{"compound": "NaGaSTe", "space_group": "Cc", "method": "r2SCAN meta-GGA", "lowest optical phonon at the zone centre (negative if imaginary) [cm⁻¹]": 44.44, "mean electronic relative permittivity": 5.332, "long-wavelength refractive index (mean over directions)": 2.309}
{"compound": "Ba₄SrN₂S₂", "space_group": "C2/m", "method": "AM05", "theoretical band gap [eV]": 0.76}
{"compound": "Ga₇As₆Sb", "space_group": "I4̄m2", "method": "r2SCAN meta-GGA", "remark": "without LO-TO splitting", "highest zone-center phonon frequency [cm-1]": 278}
{"compound": "AuNi₂In", "space_group": "I4̄m2", "method": "r2SCAN meta-GGA", "volume [Å³/atom]": 14.5}
{"compound": "Li₅NBr₂", "space_group": "Immm", "method": "B1WC", "volume [Å³/atom]": 16.8}
{"compound": "V₉Ti₂Re", "space_group": "Cmmm", "system": "(010) biaxial strain, ε = +2%", "method": "DFT-LDA", "density of states within about 0.4 eV of the Fermi level [states/eV per atom]": 1.535}
{"compound": "MgZnIn₂F₆", "space_group": "Fm3̄m", "method": "GGA-PBEsol", "formation energy [eV/atom]": -2.35}
{"compound": "WPtRu", "space_group": "P4/nmm", "method": "PET-OMat-S (machine-learned potential)", "elastic constant C44 [GPa]": 94.13, "Poisson's ratio (Hill average)": 0.321, "longitudinal speed of sound in a polycrystal [km/s]": 4.758, "transverse speed of sound in a polycrystal [km/s]": 2.446, "elastic Debye temperature [K]": 329.2}
{"compound": "CdZnSeTe", "space_group": "Pmm2", "system": "+3% equibiaxial strain in (001), other strain components zero", "method": "r2SCAN meta-GGA", "mean distance to the nearest neighbour [Å]": 2.637, "shortest distance from Cd to its first shell of neighbours [Å]": 2.718, "longest distance from Cd to its first shell of neighbours [Å]": 2.850}
{"compound": "LiMgHgSb", "space_group": "F4̄3m", "method": "SCAN+rVV10", "remark": "doubtful: the gap is so narrow that the bands may be inverted", "mean electron effective mass [m_e]": 0.11}
{"compound": "YRuIr", "space_group": "Imma", "system": "+3% equibiaxial strain in (001), other strain components zero", "method": "PET-OMAD-S (machine-learned potential)", "remark": "without LO-TO splitting", "highest zone-center phonon frequency [cm-1]": 203}
{"compound": "half-Heusler VFeSb", "system": "+1.5% strain applied along the [001] axis", "method": "PBEsol0", "theoretical smallest direct gap [eV]": 2.747}
{"compound": "YbPd₂Si₂", "space_group": "I4/mmm", "system": "in the unit cell of YbNi₂Si₂", "method": "r2SCAN meta-GGA", "mean distance to the nearest neighbour [Å]": 2.405, "mean distance from the Pd site to its 4 nearest neighbours [Å]": 2.353}
{"compound": "CaZn₂AlGa", "space_group": "F222", "method": "GGA-PBEsol", "density of states within about 0.4 eV of the Fermi level [states/eV per atom]": 0.345, "highest zone-centre vibration of the computed cell [cm⁻¹]": 275.7, "energy of mixing from CaZn2Al2 and CaZn2Ga2 in the I4/mmm structure [meV/atom]": -3.016}
{"compound": "Al₂B", "space_group": "P3̄m1", "method": "DFT-LDA", "formation energy [eV/atom]": 0.00}
{"compound": "Nb₂RuAl₃", "space_group": "R3̄m", "method": "PET-OMAD-S (machine-learned potential)", "formation energy [eV/atom]": -0.45}